1. gas-phase reaction GaCpCl2 → GaCpCl + Cl: PBE0-D3(BJ) Ga-Cl distance to the leaving ligand in the reactant 2.139 Å, total Wiberg-Mayer bond order to the leaving ligand 0.94, relaxed force constant of the bond that breaks 232 N/m, Bader charge on the leaving ligand in the reactant -0.59 e, electronic dissociation energy to unrelaxed fragments 421 kJ/mol
2. gas-phase reaction GaCl2(NMe2) → GaCl(NMe2) + Cl: PBE0-D3(BJ) Ga-Cl distance to the leaving ligand in the reactant 2.119 Å, total Wiberg-Mayer bond order to the leaving ligand 0.97, relaxed force constant of the bond that breaks 252 N/m, Bader charge on the leaving ligand in the reactant -0.58 e, electronic dissociation energy to unrelaxed fragments 428 kJ/mol